Calculated properties

reaction [MoO₄]²⁻ + C₄H₆O₅ ⇌ [MoO₂(C₄H₃O₅)(OH)]²⁻ + H₂O in aqueous solution, ligand, in any protonation state: L-malate by DLPNO-CCSD(T)/CBS//B3LYP-D4 plus ωB97M-V/SMD solvation with no outer waters (remark: not checked against measurements, and ωB97M-V/SMD's mean absolute error on binding constants is 8.1 log units) -> logarithm of the equilibrium constant (log_10 K) at 25 °C 11.0
reaction [MoO₂F₃(OH)]²⁻ + HF ⇌ [MoO₂F₄]²⁻ + H₂O in aqueous solution by PBE0-D3(BJ)/SMD//B3LYP-D4 with 12 explicit outer waters (remark: not checked against measurements, and ωB97M-V/SMD's mean absolute error on binding constants is 1.8 log units) -> logarithm of the equilibrium constant (log_10 K) at 25 °C 2.5
the aqueous equilibrium [TaO(OH)3(H2O)2] + NCS⁻ + H⁺ ⇌ [Ta(NCS)(OH)4(H2O)] + H2O, ligand, in any protonation state: thiocyanate by ωB97M-V/C-PCM//B3LYP-D4 with no outer waters and a literature proton hydration energy (remark: not checked against measurements, and ωB97M-V/SMD's mean absolute error on binding constants is 8.1 log units) -> logarithm of the equilibrium constant (log_10 K) at 25 °C 6.7
TaO(OH)₃(H₂O)₂(aq) + H⁺ + C₂F₃O₂⁻ = Ta(C₂F₃O₂)(OH)₄(H₂O)(aq) + H₂O, ligand, in any protonation state: trifluoroacetate by ωB97M-V/C-PCM//B3LYP-D4 with no outer waters and a literature proton hydration energy (remark: not checked against measurements, and ωB97M-V/SMD's mean absolute error on binding constants is 8.1 log units) -> logarithm of the equilibrium constant (log_10 K) at 25 °C 7.7
the aqueous equilibrium [TaO(OH)3(H2O)2] + C4H6O5 ⇌ [Ta(C4H4O5)(OH)3(H2O)] + 2 H2O, ligand, in any protonation state: L-malate by PBE0-D3(BJ)/SMD//B3LYP-D4 with 12 explicit outer waters (remark: not checked against measurements, and ωB97M-V/SMD's mean absolute error on binding constants is 1.8 log units) -> logarithm of the equilibrium constant (log_10 K) at 25 °C 7.7
aqueous speciation reaction [NbO(OH)₃(H₂O)₂] + Cl⁻ + H⁺ = [NbOCl(OH)₂(H₂O)₂] + H₂O by r2SCAN-D4/SMD//B3LYP-D4 with 12 explicit outer waters (remark: not checked against measurements, and ωB97M-V/SMD's mean absolute error on binding constants is 1.8 log units) -> logarithm of the equilibrium constant (log_10 K) at 25 °C -2.8
the aqueous equilibrium [B(OH)3] + H2O2 ⇌ [B(HO2)(OH)2] + H2O, ligand, in any protonation state: peroxide by r2SCAN-D4/SMD//B3LYP-D4 with 12 explicit outer waters (remark: not checked against measurements, and ωB97M-V/SMD's mean absolute error on binding constants is 1.8 log units) -> logarithm of the equilibrium constant (log_10 K) at 25 °C 0.5
the aqueous equilibrium [TaO(OH)3(H2O)2] + C2H6O2 ⇌ [Ta(C2H4O2)(OH)3(H2O)] + 2 H2O, ligand, in any protonation state: ethylene glycol by ωB97M-V/SMD//B3LYP-D4 with 12 explicit outer waters (remark: not checked against measurements, and ωB97M-V/SMD's mean absolute error on binding constants is 1.8 log units) -> logarithm of the equilibrium constant (log_10 K) at 25 °C 5.1, standard free energy of reaction (ΔG°_r, 25 °C) -29.4 kJ mol⁻¹
the aqueous equilibrium [NbOCl(OH)2(H2O)2] + Cl⁻ + H⁺ ⇌ [NbOCl2(OH)(H2O)2] + H2O by r2SCAN-D4/SMD//B3LYP-D4 with no outer waters and a literature proton hydration energy (remark: not checked against measurements, and ωB97M-V/SMD's mean absolute error on binding constants is 8.1 log units) -> logarithm of the equilibrium constant (log_10 K) at 25 °C 5.5
reaction [Sn(OH)₆]²⁻ + H₂O₂ ⇌ [Sn(HO₂)(OH)₅]²⁻ + H₂O in aqueous solution, ligand, in any protonation state: peroxide by r2SCAN-D4/SMD//B3LYP-D4 with no outer waters (remark: not checked against measurements, and ωB97M-V/SMD's mean absolute error on binding constants is 8.1 log units) -> logarithm of the equilibrium constant (log_10 K) at 25 °C 3.3
aqueous-phase ligand exchange between [Ge(OH)₄] and C₄H₆O₆ yielding [Ge(C₄H₄O₆)(OH)₂(H₂O)] + H₂O, ligand, in any protonation state: L-tartrate by PBE0-D3(BJ)/SMD//B3LYP-D4 with no outer waters (remark: not checked against measurements, and ωB97M-V/SMD's mean absolute error on binding constants is 8.1 log units) -> logarithm of the equilibrium constant (log_10 K) at 25 °C -0.7
complex formation equilibrium HF + [RuO(H₂O)₅]²⁺ ⇌ [RuF(OH)(H₂O)₄]²⁺ + H₂O in aqueous medium by ωB97M-V/SMD//B3LYP-D4 with no outer waters (remark: not checked against measurements, and ωB97M-V/SMD's mean absolute error on binding constants is 8.1 log units) -> logarithm of the equilibrium constant (log_10 K) at 25 °C -2.4, standard free energy of reaction (ΔG°_r, 25 °C) 14.0 kJ mol⁻¹
aqueous-phase ligand exchange between [Si(C₆H₅O₂)(OH)₃] and C₆H₆O₂ yielding [Si(C₆H₅O₂)₂(OH)₂] + H₂O, ligand, in any protonation state: catecholate by ωB97M-V/C-PCM//B3LYP-D4 with no outer waters (remark: not checked against measurements, and ωB97M-V/SMD's mean absolute error on binding constants is 8.1 log units) -> logarithm of the equilibrium constant (log_10 K) at 25 °C -2.6
aqueous equilibrium [TaO(OH)4(H2O)]⁻ + C6H8O7 ⇌ [Ta(C6H5O7)(OH)3]⁻ + 3 H2O, ligand, in any protonation state: citrate by ωB97M-V/SMD//B3LYP-D4 with no outer waters (remark: not checked against measurements, and ωB97M-V/SMD's mean absolute error on binding constants is 8.1 log units) -> logarithm of the equilibrium constant (log_10 K) at 25 °C 20.2, standard free energy of reaction (ΔG°_r, 25 °C) -115.4 kJ mol⁻¹
solution equilibrium [MoO₄]^2- + C₃H₄O₄ <=> [MoO₃(C₃H₂O₄)(H₂O)]^2- with water as the solvent, ligand, in any protonation state: malonate by PBE0-D3(BJ)/SMD//B3LYP-D4 with 12 explicit outer waters (remark: not checked against measurements, and ωB97M-V/SMD's mean absolute error on binding constants is 1.8 log units) -> logarithm of the equilibrium constant (log_10 K) at 25 °C 2.1
conversion of [VO(OH)₃] to [VO(C₂H₃O₂)(OH)₂(H₂O)] by uptake of one C₂H₄O₂ molecule in water, ligand, in any protonation state: acetate by PBE0-D3(BJ)/SMD//B3LYP-D4 with 12 explicit outer waters (remark: not checked against measurements, and ωB97M-V/SMD's mean absolute error on binding constants is 1.8 log units) -> logarithm of the equilibrium constant (log_10 K) at 25 °C -5.2
the aqueous equilibrium [Ti(OH)4(H2O)2] + C3H7NO2 ⇌ [Ti(C3H6NO2)(OH)3(H2O)] + 2 H2O, ligand, in any protonation state: β-alaninate by ωB97M-V/C-PCM//B3LYP-D4 with no outer waters (remark: not checked against measurements, and ωB97M-V/SMD's mean absolute error on binding constants is 8.1 log units) -> logarithm of the equilibrium constant (log_10 K) at 25 °C 6.7
the aqueous equilibrium [SiO2(C2H3O2)(OH)]²⁻ + C2H4O2 + H2O ⇌ [Si(C2H3O2)2(OH)4]²⁻, ligand, in any protonation state: acetate by ωB97M-V/C-PCM//B3LYP-D4 with no outer waters (remark: not checked against measurements, and ωB97M-V/SMD's mean absolute error on binding constants is 8.1 log units) -> logarithm of the equilibrium constant (log_10 K) at 25 °C 7.3
the aqueous equilibrium [B(OH)4]⁻ + HF ⇌ [BF(OH)3]⁻ + H2O by DLPNO-CCSD(T)/CBS//B3LYP-D4 plus ωB97M-V/SMD solvation with no outer waters (remark: not checked against measurements, and ωB97M-V/SMD's mean absolute error on binding constants is 8.1 log units) -> logarithm of the equilibrium constant (log_10 K) at 25 °C 10.0
aqueous equilibrium [SiO(OH)3]⁻ + C6H6O3 ⇌ [Si(C6H5O3)(OH)4]⁻, ligand, in any protonation state: maltolate by ωB97M-V/SMD//B3LYP-D4 with no outer waters (remark: not checked against measurements, and ωB97M-V/SMD's mean absolute error on binding constants is 8.1 log units) -> logarithm of the equilibrium constant (log_10 K) at 25 °C -1.9, standard free energy of reaction (ΔG°_r, 25 °C) 10.8 kJ mol⁻¹
the aqueous equilibrium [Ge(OH)4] + Cl⁻ + H⁺ ⇌ [GeCl(OH)3] + H2O by PBE0-D3(BJ)/SMD//B3LYP-D4 with 12 explicit outer waters (remark: not checked against measurements, and ωB97M-V/SMD's mean absolute error on binding constants is 1.8 log units) -> logarithm of the equilibrium constant (log_10 K) at 25 °C -3.2
solution-phase exchange [BF₃(OH)]⁻ + HF ⇄ [BF₄]⁻ + H₂O (solvent: water) by ωB97M-V/SMD//B3LYP-D4 with no outer waters (remark: not checked against measurements, and ωB97M-V/SMD's mean absolute error on binding constants is 8.1 log units) -> logarithm of the equilibrium constant (log_10 K) at 25 °C 7.7, standard free energy of reaction (ΔG°_r, 25 °C) -44.1 kJ mol⁻¹
the aqueous equilibrium [WO4]²⁻ + C6H8O7 ⇌ [WO2(C6H5O7)(OH)]²⁻ + H2O, ligand, in any protonation state: citrate by ωB97M-V/C-PCM//B3LYP-D4 with no outer waters (remark: not checked against measurements, and ωB97M-V/SMD's mean absolute error on binding constants is 8.1 log units) -> logarithm of the equilibrium constant (log_10 K) at 25 °C 23.9
aqueous-phase ligand exchange between [Hf(C₂H₃O₂)(OH)₃(H₂O)₂] and C₂H₄O₂ yielding [Hf(C₂H₃O₂)₂(OH)₂(H₂O)₂] + H₂O, ligand, in any protonation state: acetate by LC-ωPBE-D3(BJ)/SMD//B3LYP-D4 with no outer waters (remark: not checked against measurements, and ωB97M-V/SMD's mean absolute error on binding constants is 8.1 log units) -> logarithm of the equilibrium constant (log_10 K) at 25 °C 2.3